{"compound": "uncovered (0001) face of ruthenium", "system": "O atom (bonded to 3 Ru of the surface) of the adsorbed product of the step RuO4 → RuO3* + O*, areal coverage of 0.99 per square nanometer", "method": "r2SCAN+rVV10", "remark": "the product may have lower forms", "shortest O–Ru_surf bond distance [angstrom]": 1.97, "longest O–Ru bond length to the surface [angstrom]": 2.01, "perpendicular height above the outermost heavy atom of the adsorbate-free substrate [angstrom]": 1.2}